Calculated properties

bilayer of α-In2Se3-type Al2Te3 (fourfold side down) on α-In2Se3-type Al2Te3 (fourfold side up) midway between AcBbA BaAcB and AcBbA CbBaC stacking, registry given bottom first, anions in caps
functional: rev-vdW-DF2
remark: not checked against measurements; sensitive to the choice of valence shells
energy relative to AcBbA BaAcB stacking: 16.42 meV per unit cell
interlayer spacing between the facing atomic planes: 3.623 Å